DFT results

r²SCAN gives the (0001) surface of hexagonal ordered Ti$_3$In$_{0.5}$Ga$_{0.5}$ [No. 187] a surface energy per unit area of 1.67 J m-2.
PBEsol gives the (103) surface of orthorhombic TaTi$_3$YN$_5$ [No. 59] a surface energy per unit area of 1.49 J m-2.